Calculated properties

crystal & symmetry & system & theory & remark & result & measured \\
\hline
Ti$_{3}$Sn$_{7}$O$_{20}$ & No. 65 & T = 600 K & r2SCAN meta-GGA & - & median mean free path of heat carriers 22 nm; median group velocity of heat-carrying phonons 3.6 km/s; median lifetime of heat-carrying phonons 4.7 ps & - \\
Y$_{2}$Cu$_{2}$O$_{2}$SeS & No. 99 & - & HSE06 hybrid DFT & - & ion-clamped dielectric constant 6.20; n 2.49; refractive index anisotropy (Δn) 0.185; below-gap reflectance 0.182; electronic polarizability 19.1 Å³ per formula unit & - \\
PtSO4 & P42/m & electrons & HSE06 + SOC & The electrons are so heavy that they may hop rather than move in bands, which the calculation assumes & maximum PF/τ at 300 K 11 ×10¹⁰ W/(m K² s); maximum PF/τ at 600 K 15 ×10¹⁰ W/(m K² s); maximum PF/τ at 900 K 14 ×10¹⁰ W/(m K² s) & - \\
Cu2GaAlO4 & P-3m1 & - & r2SCAN meta-GGA & - & 1D u$_{rms}$(Cu) at 0 K 0.046 Å; 1D u$_{rms}$(Ga) at 0 K 0.035 Å; 1D u$_{rms}$(Al) at 0 K 0.043 Å; 1D u$_{rms}$(O) at 0 K 0.049 Å & - \\
cubic BaZrO$_{3}$ & - & free carriers (electrons) & r2SCAN + SOC & - & Seebeck coefficient α for a doping density of 1e+18/cm³ at 300 K -522 μV/K; Seebeck coefficient α for a doping density of 1e+19/cm³ at 300 K -328 μV/K; Seebeck coefficient α for a doping density of 1e+20/cm³ at 300 K -157 μV/K; Seebeck coefficient α for a doping density of 1e+21/cm³ at 300 K -50 μV/K & - \\
BaCa(CO3)2 & P21/m & electrons & r2SCAN + SOC & - & Seebeck coefficient α for a doping density of 1e+18/cm³ at 900 K -752 μV/K; Seebeck coefficient α for a doping density of 1e+19/cm³ at 900 K -553 μV/K; Seebeck coefficient α for a doping density of 1e+20/cm³ at 900 K -356 μV/K; Seebeck coefficient α for a doping density of 1e+21/cm³ at 900 K -168 μV/K & - \\
La$_{4}$Al$_{2}$O$_{9}$ & No. 14 & - & r2SCAN meta-GGA & - & average vibrational frequency of the lanthanum atoms 137 cm-1; average vibrational frequency of the aluminum atoms 486 cm-1; average vibrational frequency of the oxygen atoms 396 cm-1 & - \\
CdSnGeAsP & No. 1 & - & r2SCAN meta-GGA & - & phonon free energy at 50 K 29 meV atom⁻¹; phonon free energy at 100 K 23 meV atom⁻¹; phonon free energy at 200 K 0.0 meV atom⁻¹; phonon free energy at 298 K -34 meV atom⁻¹; phonon free energy at 600 K -180 meV atom⁻¹; phonon free energy at 1000 K -434 meV atom⁻¹ & - \\
gamma-Li$_{3}$PS$_{4}$ & - & free carriers (electrons) & r2SCAN + SOC & - & Seebeck coefficient α for a doping density of 1e+18/cm³ at 300 K -594 μV/K; Seebeck coefficient α for a doping density of 1e+19/cm³ at 300 K -396 μV/K; Seebeck coefficient α for a doping density of 1e+20/cm³ at 300 K -210 μV/K; Seebeck coefficient α for a doping density of 1e+21/cm³ at 300 K -65 μV/K & - \\
K2S3O6 & Pnma & - & r2SCAN meta-GGA & - & static relative permittivity 5.6 & static permittivity 5.7 (293 K, at 1.8 MHz) \\
InNbB2O6 & Pmn21 & - & r2SCAN meta-GGA & - & Raman shift of the strongest line 693 cm-1; integrated intensity of the strongest Raman line as a percentage of the total 45; differential Raman cross section per unit volume of the strongest line 900 ×10⁻⁹ per cm per sr; Raman efficiency summed over all modes 2000 ×10⁻⁹ per cm per sr; Tr(ε$_{∞}$)/3 3.95 & - \\
Na$_{2}$MgCl$_{4}$ & No. 55 & T = 300 K & r2SCAN meta-GGA & - & κ$_{L}$,a 0.99 W/(m K); lattice thermal conductivity along [010] 1.0 W/(m K); c-axis phonon thermal conductivity k$_{ph}$ 2.0 W/(m K) & - \\
Mg$_{14}$ZnIn & No. 123 & - & r2SCAN meta-GGA & - & room-temperature resistivity 6.4 μΩ-cm & - \\
ordered TiGe$_{0.75}$Si$_{0.25}$ & No. 11 & - & r2SCAN meta-GGA & without LO-TO splitting & highest Γ-point phonon frequency 390 cm-1 & - \\
HfZr3O8 & P1 & - & r2SCAN meta-GGA & - & maximum phonon wavenumber 791 cm-1; maximum ω$_{LO}$(Γ) 791 cm-1; average phonon wavenumber 372 cm-1; Θ$_{D}$ from the first moment of the phonon DOS 713 K; largest phonon band gap 0 cm-1; ZPE 69.1 meV atom⁻¹ & - \\
PbHfS$_{3}$ & No. 62 & free carriers (electrons) & HSE06 + SOC & - & Seebeck coefficient α for a doping density of 1e+18/cm³ at 300 K -551 μV/K; Seebeck coefficient α for a doping density of 1e+19/cm³ at 300 K -352 μV/K; Seebeck coefficient α for a doping density of 1e+20/cm³ at 300 K -158 μV/K; Seebeck coefficient α for a doping density of 1e+21/cm³ at 300 K -51 μV/K & - \\
Pd$_{5}$AlSi & No. 123 & - & r2SCAN meta-GGA & - & energy of the highest-frequency phonon mode 43 meV & - \\
CaLa$_{2}$FeO$_{6}$ & No. 2 & - & r2SCAN+U & - & phonon free energy at 50 K 59 meV atom⁻¹; phonon free energy at 100 K 57 meV atom⁻¹; phonon free energy at 200 K 46 meV atom⁻¹; phonon free energy at 298 K 27 meV atom⁻¹; phonon free energy at 600 K -69 meV atom⁻¹; phonon free energy at 1000 K -251 meV atom⁻¹ & - \\
orthorhombic YNiO$_{3}$ perovskite & - & - & r2SCAN+U & In frozen waves, with the same functional and other k-points, the mode nearest to the one at 270i cm⁻¹ lies at 232i, so that frequency is doubtful; In frozen waves, with the same functional and other k-points, the mode nearest to the one at 244 cm⁻¹ lies at 233, so that frequency is doubtful & percent expansion of the a axis for 1% volume expansion 0.41; percent change in lattice parameter b per 1% change in volume 0.28; percentage lattice strain Δc/c at 1% volume dilatation 0.32 & - \\
SrYAgTe$_{2}$S & No. 63 & - & r2SCAN+rVV10 & - & 1D u$_{rms}$(Ag) at 298 K 0.123 Å; 1D u$_{rms}$(Sr) at 298 K 0.110 Å; 1D u$_{rms}$(Y) at 298 K 0.095 Å; 1D u$_{rms}$(Te) at 298 K 0.096 Å; 1D u$_{rms}$(S) at 298 K 0.098 Å & - \\
Cs$_{6}$Cr$_{2}$O$_{7}$ & No. 14 & - & r2SCAN+U & - & maximum phonon wavenumber 792 cm-1; maximum ω$_{LO}$(Γ) 792 cm-1; average phonon wavenumber 228 cm-1; Θ$_{D}$ from the first moment of the phonon DOS 438 K; largest phonon band gap 260 cm-1; ZPE 42.4 meV atom⁻¹ & - \\
NpCl$_{3}$ & No. 176 & - & r2SCAN+rVV10 & - & E$_{form}$ -2.53 eV/atom & formation enthalpy -904 kJ/mol (hexagonal, 298 K) \\
Sc3GaO6 & Cmc21 & at 600 K & r2SCAN meta-GGA & - & intragrain lattice thermal conductivity along a for a grain size of 100 nm 2.6 W/(m K); grain-interior phonon thermal conductivity parallel to b at 100 nm grain size 2.0 W/(m K); grain-interior phonon thermal conductivity parallel to c at 100 nm grain size 2.8 W/(m K) & - \\
AgGeBO$_{4}$ & No. 82 & - & r2SCAN meta-GGA & - & Raman shift of the strongest line 440 cm-1; integrated intensity of the strongest Raman line as a percentage of the total 47; differential Raman cross section per unit volume of the strongest line 220 ×10⁻⁹ per cm per sr; Raman efficiency summed over all modes 470 ×10⁻⁹ per cm per sr; Tr(ε$_{∞}$)/3 3.33 & - \\